Calculated properties

La₂Zn₂SiGe [No. 12]
functional: rev-vdW-DF2
remark: doubtful: it includes the strain energy of another functional's geometry
formation energy per atom: -0.7 eV per atom